First-principles data

Crystal	Symmetry	System	Functional	Result
Ag2SiO3	P212121	-	r2SCAN	mean phonon frequency (Ag) 98 cm-1; mean phonon frequency (Si) 565 cm-1; mean phonon frequency (O) 478 cm-1
calcium metagermanate	C2/c, no. 15	hole carriers	HSE06 + SOC	Seebeck coefficient at 900 K (doping 1e+18 per cm³) 788 μV/K; Seebeck coefficient at 900 K (doping 1e+19 per cm³) 589 μV/K; Seebeck coefficient at 900 K (doping 1e+20 per cm³) 391 μV/K; Seebeck coefficient at 900 K (doping 1e+21 per cm³) 194 μV/K
CuAlGeSe₄	I4̄, no. 82	negative charge carriers (e⁻)	r²SCAN + SOC	Seebeck coefficient at 300 K (doping 1e+18 per cm³) -475 μV/K; Seebeck coefficient at 300 K (doping 1e+19 per cm³) -284 μV/K; Seebeck coefficient at 300 K (doping 1e+20 per cm³) -126 μV/K; Seebeck coefficient at 300 K (doping 1e+21 per cm³) -41 μV/K
CaLu2O4	Cmcm	-	r2SCAN	strongest infrared line 275 cm-1; strongest infrared line's intensity 1972 km/mol; total infrared intensity 5497 km/mol; highest polar longitudinal frequency 628 cm-1
Y2WO6	P42/mnm	-	r2SCAN	rms displacement along one axis at 0 K (Y) 0.038 Å; rms displacement along one axis at 0 K (W) 0.027 Å; rms displacement along one axis at 0 K (O) 0.057 Å
Si(SeO₃)₂	P2₁/c, no. 14	-	r2SCAN	highest polar longitudinal frequency 888 cm-1
Rb₃H₆TeO₆Cl₃	R3̄c, no. 167	-	r2SCAN	percent change of axes for 1 percent of volume (a) 0.17; percent change of axes for 1 percent of volume (c) 0.67
YPSe2S2	P-1	at 300 K	r²SCAN+rVV10	frequency below which heat is carried (50%) 33 cm-1; frequency below which heat is carried (90%) 98 cm-1